Computed values

Within r2SCAN (Freysoldt), F on a 4-fold site with a neighboring Sr atom in HfO2 for Δμ(O) = −1 eV (remark: Fermi level 2 eV below the conduction edge) is found to have a defect formation energy of 0.253 eV.